{"compound": "Pd3P", "space_group": "Pnma", "system": "(010) surface, 7.4 Å film", "method": "DFT (PBEsol)", "mean distance to the nearest neighbour [Å]": 2.281, "distance between the film's outermost nuclei [Å]": 5.971, "shortest distance between two atoms [Å]": 2.267}
{"compound": "In2CTe", "space_group": "R3m", "system": "neutral indium-on-tellurium antisite, -1% biaxial strain in the (0001) plane of the ordered structure, 28-atom supercell, referenced to the pure elements", "method": "PBE+D3", "defect formation energy [eV]": 1.28}
{"compound": "Hf2SnS6", "space_group": "C2/m", "method": "r²SCAN+D3(BJ)", "hole mass (harmonic mean over directions) [m_e]": 0.933}
{"compound": "Ba3Al3SiGe2", "space_group": "R32", "method": "DFT (r2SCAN)", "volume [Å³/atom]": 28.2}
{"compound": "stishovite (SiO2)", "space_group": "P4_2/mnm", "system": "(100) face, 14.7 Å thick layer", "method": "HSEsol", "electron affinity [eV]": 3.51, "experiment": "SiO2 (amorphous): electron affinity 0.9 eV (300 K, approximate)"}
{"compound": "Al4N3P", "space_group": "P3m1", "system": "(11-20) surface, 8.2 Å film", "method": "DFT (PBEsol)", "mean distance to the nearest neighbour [Å]": 1.908, "distance between the film's outermost nuclei [Å]": 8.113, "shortest distance between two atoms [Å]": 1.775}
{"compound": "spinel Si3N4", "system": "neutral silicon-site vacancy (4-fold site), simulation box of 28 atoms", "method": "PBE0@PBE", "remark": "doubtful: the cell, or its vacuum, may be too small for this result", "calculated widest gap near the Fermi level [eV]": 2.710, "calculated gap between filled and empty levels [eV]": 2.710, "experiment": "undoped Si3N4 (γ, spinel, Fd-3m): band gap 5.05 eV (direct)"}
{"compound": "SnGe", "space_group": "P3m1", "system": "bismuth-for-germanium substitution (next to 4 Ge), 1/12 substitution", "method": "DFT (PBEsol)", "remark": "doubtful: it includes the strain energy of another functional's geometry", "substitution energy [eV]": 0.36}
{"compound": "MgCdTe2", "space_group": "P-4m2", "system": "neutral Te interstitial, 32-atom cell", "method": "DFT (r2SCAN)", "largest shift of a host atom [Å]": 1.398}
{"compound": "CdMgZn2O4", "space_group": "Amm2", "method": "DFT (PBE)", "remark": "doubtful: it includes the strain energy of another functional's geometry", "energy of mixing from CdZn3O4 and CdMg3O4 in the Amm2 structure [meV/atom]": -2.492}
{"compound": "BaFe2PAs", "space_group": "I4mm", "system": "Cs substituting for Ba, 1 in 5", "method": "SCAN", "density of states within about 0.4 eV of the Fermi level [states/eV per atom]": 0.705}
{"compound": "Ge3H", "system": "nanosheet, bromine replacing the outermost hydrogen", "method": "DFT-LDA", "ionization energy [eV]": 5.49}
{"compound": "HfMoC", "space_group": "P3m1", "system": "(11-20) surface, 4.7 Å film", "method": "DFT (PBE)", "surface energy [J/m2]": 2.62}
{"compound": "WMoO4", "system": "nanosheet", "method": "DFT (PBEsol)", "electron affinity [eV]": 5.38}
{"compound": "HfLiGa", "space_group": "P-6m2", "system": "(11-20) surface, 6.6 Å film", "method": "DFT (PBE)", "density of states within about 0.2 eV of the Fermi level [states/eV per atom]": 1.150}
{"compound": "Co3PtGeSi3", "space_group": "R3", "system": "neutral cobalt-on-platinum antisite, 32-atom host supercell, chemical potentials taken from the elemental phases", "method": "DFT (r2SCAN)", "defect formation energy [eV]": -0.55}
{"compound": "VWMo2Si8", "space_group": "I-4m2", "system": "neutral silicon-site vacancy (next to 2 Mo, 5 Si, 2 V and 1 W), 24-atom host supercell, chemical potentials taken from the elemental phases", "method": "PET-OMat-S (machine-learned potential)", "defect formation energy [eV]": 2.71}
{"compound": "Hf4Ni4PbSi3", "space_group": "P-43m", "system": "neutral nickel-on-hafnium antisite (site 2 of 2), 24-atom host supercell, chemical potentials taken from the elemental phases", "method": "DFT (PBE)", "remark": "doubtful: it includes the strain energy of another functional's geometry", "defect formation energy [eV]": 3.62}
{"compound": "BaPtSi3", "space_group": "I4mm", "system": "(100) surface, 6.6 Å film", "method": "DFT-LDA", "remark": "doubtful", "density of states within about 0.2 eV of the Fermi level [states/eV per atom]": 0.511}
{"compound": "InGaS2", "space_group": "R3m", "system": "sheet, 4 layers", "method": "HSE06@PBE", "calculated smallest direct gap [eV]": 1.571}
{"compound": "MnFe2Co2", "space_group": "Immm", "method": "DFT (PBEsol)", "remark": "doubtful", "net moment [μB/atom]": 0.81}
{"compound": "TiBr2Cl2", "space_group": "C2", "method": "DFT (r2SCAN)", "calculated band gap [eV]": 2.00}
{"compound": "MnFeNi2", "space_group": "I-4m2", "system": "(100) face, 7.0 Å thick layer", "method": "DFT (PBEsol)", "remark": "not the ground state", "net moment [μB/atom]": 1.92}
{"compound": "Ge3Si", "space_group": "P6_3mc", "system": "(10-10) face, 6.9 Å film with H-terminated surfaces", "method": "DFT (PBEsol)", "surface energy relative to the bulk and H2 molecules [J/m²]": 0.284}
{"compound": "wurtzite ZnTe", "space_group": "P63mc", "system": "(10-10) surface, 7.4 Å film", "method": "PBE+D3(BJ)", "remark": "doubtful: it includes the strain energy of another functional's geometry", "surface energy [J/m2]": 0.41, "experiment": "ZnTe (F-43m): surface energy 0.56 J/m² ((110) face, fracture energy, fracture experiments)"}
{"compound": "BaCaTi2O6", "space_group": "Amm2", "system": "nitrogen-for-oxygen substitution (3-fold site), 1/18 substitution", "method": "DFT (r2SCAN)", "net spin moment of the cell [μB]": 1, "largest spin moment on one atom [μB]": 0.507}
{"compound": "4H-SiC", "space_group": "P63mc", "method": "DFT (PBEsol)", "lattice constant a [Å]": 3.083, "lattice constant c [Å]": 10.09, "density [g/cm³]": 3.204, "mean distance to the nearest neighbour [Å]": 1.888, "shortest distance between two atoms other than H [Å]": 1.887, "experiment": "a = 3.081, c = 10.085 Å (4H), density 3.2 g/cm³ (4H)"}
{"compound": "C15 HfZn2", "space_group": "Fd-3m", "system": "V substituting for Hf, 1 in 8", "method": "MACE-MPA-0 (machine-learned potential)", "substitution energy [eV]": 0.57}
{"compound": "Al2InGaTe4", "space_group": "I222", "method": "DFT (PBEsol)", "mean distance from Al to its 4 nearest neighbours [Å]": 2.985}
{"compound": "wurtzite AlP", "space_group": "P6_3mc", "system": "(11-20) face, 7.7 Å thick layer", "method": "DFT (PBEsol)", "surface energy [J/m2]": 0.89}
{"compound": "Al3As2Sb", "space_group": "P3m1", "system": "(11-20) face, 6.3 Å thick layer", "method": "DFT (PBE)", "electron affinity [eV]": 4.96}
{"compound": "Mo6GaAl", "space_group": "Pm-3", "system": "zinc-for-gallium substitution, 1/4 substitution", "method": "DFT (PBEsol)", "substitution energy [eV]": 0.80}